1. zinc-blende GaP, neutral Ga_P, 32-atom cell, Ga-rich: PBE+D3(BJ) (remark: doubtful: it includes the strain energy of another functional's geometry) defect formation enthalpy ΔHf 1.96 eV
2. Si₂GeN₄ (P2₁/m), Se_N (site 3 of 4), 1 in 16: PBE+D2 (remark: doubtful: it includes the strain energy of another functional's geometry) ΔE_sub 4.62 eV